## BaNiO2 in Cmcm, orthorhombic, carriers: electrons
HSE06 results
min[E_CB2(k) − E_CB1(k)] for k near the CBM (HSE06, up to 5 eV): 0.26 eV

## gallium monoxide in Pbca, orthorhombic, (010)-oriented surface
r2SCAN results
valence band maximum below the vacuum level: 5.95 eV

## RhZnAl in I4mm, tetragonal, (105)-oriented surface
PBEsol results
E_surf: 1.53 J/m^2

## Lu2ReRu3 in P6_3/mmc, hexagonal, (11-22)-oriented surface
r2SCAN results
work function: 3.85 eV

## CdZn2BeTe4 in Pmn2_1, orthorhombic
r2SCAN+rVV10 results
theoretical band gap Eg: 2.09 eV

## zinc-blende gallium nitride in F-43m, cubic, substitutional silicon impurity at the gallium site
the study of a defect (r2SCAN, against HSE06's band edges) results
E_f(defect) at EF = (EV + EC)/2 for the most favorable chemical potentials: -0.60 eV

## Be2BPN4 in P2_1/c, monoclinic
r2SCAN results
shear modulus: 209 GPa
Young modulus: 492 GPa

## Sc5Pt26Te10 in I4
r2SCAN results
formation energy: -0.73 eV atom⁻¹

## Ba6In2O8(O2) in I4/m
r2SCAN, averaged at 300 K, over all directions results
⟨mh*⟩: 10.00 m0

## LiMgTiTaO6 in R3, rhombohedral, ion: Cu, by: interstitial, directions: 1
a search for hops corrected in HSE06 (with a learned potential, which alone relaxed some or all structures) results
lowest barrier to long-range interstitial Cu migration with the HSE06 hybrid functional: 0.91 eV

## Hf3InB5 in P-6m2
r2SCAN results
density: 10.80 g/cm³
energy relative to the most stable decomposition products: 25 meV per atom
cohesive energy: 6.74 eV atom⁻¹
Fermi-level density of states: 0.25 per eV per atom

## ScIrO4 in P2_1/c, monoclinic
r2SCAN+rVV10 results
formation energy: -2.10 eV atom⁻¹

## Sc3Ta2TlB8Bi in P3m1, trigonal
r2SCAN results
formation energy: -0.74 eV atom⁻¹

## ordered Cs0.5Rb0.5CO2 in P2_1/c, monoclinic
r2SCAN+rVV10 results
density: 3.66 g/cm³
energy relative to the most stable decomposition products: 32 meV per atom
cohesive energy: 5.26 eV atom⁻¹

## FrTh2As3 in P-3m1, trigonal, elements: metals
r2SCAN+rVV10 results
lowest antisite pair formation energy: 5.08 eV

## NaZnInS3 in R3m, rhombohedral
r2SCAN results
density: 4.03 g/cm³
energy relative to the most stable decomposition products: 17 meV per atom
cohesive energy: 3.34 eV atom⁻¹

## ZnBe3Te4 in P-43m
r2SCAN results
bulk modulus B0: 57 GPa

## ordered Hg0.5Cd0.5Te0.5S0.5 in R3m, rhombohedral
r2SCAN+rVV10 results
theoretical band gap Eg: 0.00 eV

## NiMn2TiO6 in R-3, rhombohedral
r2SCAN+U results
formation energy: -2.23 eV atom⁻¹

## Bi2Ge3Te6 in R-3m, rhombohedral
r2SCAN+rVV10, for its lowest face results
E_surf: 0.16 J/m^2
ionization potential of the surface: 5.05 eV

## CaGdPt2 in P4/mmm, tetragonal, (110)-oriented surface
r2SCAN results
E_surf: 0.98 J/m^2

## TaIr8 in I4/mmm, tetragonal, (301)-oriented surface
r2SCAN results
E_surf: 2.59 J/m^2

## PbMgO3 in R-3, (0001) surface
r2SCAN results
E_surf: 1.08 J/m^2

## Cu2Zn3Br8 in P-4, tetragonal
HSE06 results
theoretical direct gap Eg^dir: 3.46 eV
theoretical Eg^SOC: 3.19 eV